At the RPBE level, (10-14)[1-210] symmetric tilt grain boundary in hcp Zr (remark: the same calculation in r2SCAN missed its lab check; may depend on the cell's size; the boundary is a wide layer) shows a GBE (grain boundary energy) of 0.622 J/m^2.
According to DFT (PBEsol), the Σ11 (77-1)/(-5-57)[1-10] asymmetric tilt grain boundary in fcc Ir (remark: the same calculation in r2SCAN missed its lab check) has a GBE (grain boundary energy) of 1.646 J/m^2.
According to DFT (PBEsol), the BCC Mo asymmetric tilt GB (Σ3, GB planes (44-5)/(-2-27), tilt axis [1-10]) (remark: the same calculation in r2SCAN missed its lab check) has a GBE (grain boundary energy) of 0.897 J/m^2.
At the DFT (PBEsol) level, the Σ27 (552)[1-10] symmetric tilt grain boundary in fcc Rh (remark: the same calculation in r2SCAN missed its lab check) shows a GBE (grain boundary energy) of 1.501 J/m^2.